rev-vdW-DF2 gives the band of the rock of CH3 bonded to C (mixed with the wag of CH2 bonded to C and Zn; C-C stretch of CH3 bonded to C; the lower in wavenumber of 2 such; one mode per cell) at the reacting site after the step O-SiMe3* + ZnEt2 → O-ZnEt* + SiMe3Et (earlier: SiMe3(NMe2) binds at O-H and loses NMe2 as HNMe2) on OH-terminated α-cristobalite SiO2(101) with 4.9 single Si-OH groups per nm² (1.6 nm² cell) (remark: such values missed their lab check in r2SCAN+rVV10; the product may have lower forms) a harmonic frequency of 945 cm^-1.